DFT results

| crystal | symmetry | method | shear modulus [GPa] | Young's modulus [GPa] |
|---|---|---|---|---|
| Tl16Hg7PtTe16 | P1 | r2SCAN+rVV10 | 8 | 22 |